With GGA-PBEsol, we obtain for Ti4MnSe8 (titanium manganese selenide) (R-3m, No. 166) a D(E) averaged from about 0.4 eV below to about 0.4 eV above EF of 0.536 states/eV per atom, a spin polarization near EF of 3.58 % and a largest atomic spin magnetic moment of 3.939 μ_B. With vdW-DF3-opt1, we obtain for Hf3Co2Ni2Si5 (Pmm2) (at 8 GPa) a D(E) averaged from about 0.4 eV below to about 0.4 eV above EF of 0.577 states/eV per atom. Calculations on Co8BC3 (C2/m) (no spin) with optB86b-vdW yield a D(E) averaged from about 0.4 eV below to about 0.4 eV above EF of 1.105 states/eV per atom. Calculations on VCo5Ga6 (Immm) (+3% biaxial strain in the (010) plane, other dimensions held) with r²SCAN yield a D(E) averaged from about 0.4 eV below to about 0.4 eV above EF of 0.508 states/eV per atom, a spin polarization near EF of 1.85 % and a largest atomic spin magnetic moment of 1.778 μ_B. With GFN1-xTB (tight binding), we obtain for Ti4ZrSe10 (P-3m1) a D(E) averaged from about 0.4 eV below to about 0.4 eV above EF of 1.690 states/eV per atom. Calculations on La4Sc4Ge4CN (Cmmm, No. 65) (uniaxial strain ∥ [100]: +2.4%) with r²SCAN yield a D(E) averaged from about 0.4 eV below to about 0.4 eV above EF of 0.495 states/eV per atom, a strain energy Es of 6.966 meV atom⁻¹ and a longitudinal stress in uniaxial tension (+) or compression (−) of 4.117 GPa. Calculations on U2Co3Si (uranium cobalt silicide) (P6_3/mmc, No. 194) ((0001) in-plane biaxial strain of +1.2%) with DFT-LDA yield a D(E) averaged from about 0.4 eV below to about 0.4 eV above EF of 1.642 states/eV per atom and a largest atomic spin magnetic moment of 0.000 μ_B. Calculations on Mo3VS2Se6 (Pm, No. 6) (ε_biax = +2.4% in the (001) plane, all other strains zero) with vdW-DF-C09 yield a D(E) averaged from about 0.4 eV below to about 0.4 eV above EF of 0.334 states/eV per atom.